CHCO* dissociation into CH* and CO* on Ir(111) by harmonic transition-state theory on optB88-vdW//rev-vdW-DF2 (remark: the same calculation in rev-vdW-DF2 missed its lab check on barriers) → log10 of the forward rate constant in s⁻¹ (200 °C) 9.2, log10 of the forward rate constant in s⁻¹ (300 °C) 9.9, log10 of the forward rate constant in s⁻¹ (400 °C) 10.4, log10 of the backward rate constant in s⁻¹ (300 °C, per site at unit coverages) -2.1